Within r2SCAN, CrCoF6 (R-3, #148) (lattice fixed to that of CoWF6) (remark: doubtful: the run may have ended in a false, metastable or unconverged electronic or spin state; without LO-TO splitting) is found to have a highest optical phonon frequency at Γ of 712 cm^-1.

In2Ga3N5 (R3m) was studied in PET-OMAD-S (machine-learned potential), where its ΔEf equals -0.3 eV per atom.